Computed values

## pristine monoclinic HfO2(-111), surface Hf atom (bonded to 7 O, and to S of the adsorbate; 1.5 Å below the adsorbate-free surface's top heavy atom) beside reacted MeSH (split into CH3S (on Hf) and H (on O)), adsorption density 0.76 nm⁻²
HSE06 ΔSCF on r2SCAN+rVV10 geometries results
remark: its lab check passed, but had no case like this; its calibration, in a metal, may not carry over; other products may be lower; less sure for a transition metal in a compound
Hf 4f7/2 core-level binding energy (CLBE, from the surface's pre-adsorption vacuum level, aligned to one measured peak): 21.64 eV

## (101) face of alpha-cristobalite SiO2 carrying 4.9 hydroxyls per square nanometre as single silanols, Hf atom (in a molecule with no bond to the surface; bonded to 2 Cl and 10 C) of intact adsorbed HfCp2Cl2, adsorption density 0.61 nm⁻²
r2SCAN ΔSCF on r2SCAN+rVV10 geometries results
remark: its lab check passed, but had no case like this; its calibration, in a metal, may not carry over; less sure for a transition metal in a compound
Hf 4f7/2 core-level binding energy (CLBE, from the surface's pre-adsorption vacuum level, aligned to one measured peak): 22.28 eV

## 0.25 ML O(hcp)/Ru(0001)-(2×2), Hf atom (bonded to O and 11 C, and to O of the surface) of intact adsorbed Hf(MeCp)2Me(OMe), adsorption density 0.57 nm⁻²
r2SCAN ΔSCF on r2SCAN+rVV10 geometries results
remark: its lab check passed, but had no case like this; its calibration, in a metal, may not carry over; at best metastable, as a reacted form is lower; less sure for a transition metal in a compound
Hf 4f7/2 core-level binding energy relative to EF (calibrated against one experimental peak): 15.89 eV

## hydroxylated monoclinic ZrO2(001) surface (7.5 bridging OH/nm²), Hf atom (in C6H16HfN2; bonded to 2 N, and to 3 O of the surface) of the adsorbed product of the step O-H* + O-Hf(NEtMe)3* → (O)2Hf(NEtMe)2* + HNEtMe (earlier: Hf(NEtMe)4 binds at O-H and loses NEtMe as HNEtMe), adsorption density 0.93 nm⁻²
HSE06 ΔSCF on r2SCAN+rVV10 geometries results
remark: its lab check passed, but had no case like this; its calibration, in a metal, may not carry over; the product may have lower forms; less sure for a transition metal in a compound
Hf 4f7/2 core-level binding energy (CLBE, from the surface's pre-adsorption vacuum level, aligned to one measured peak): 20.68 eV